crystal & system & method & remark & Arrhenius activation energy of desorption of the gaseous product (250 °C) [eV] & log10 of the rate constant of desorption of the gaseous product in s⁻¹ (250 °C) \\
\hline
amorphous SiO2 with 4.1 OH per nm² & reaction Mo(CO)6 → Mo(CO)5* + CO at a full inhibitor layer of 2,2,6,6-tetramethyl-3,5-heptanedione (enol) (bound by Hthd + OH* → C11H19O2* + H2O; 1.4 per nm²), less one molecule per cell,, 1.45 nm² cell, gas at 10 Pa & transition-state theory on ωB97M-V//r²SCAN+rVV10 & not checked against measurements; one patch of a glass that a learned potential made; the slab has a lower form; with estimated vibrations & 0.19 & 11.6 \\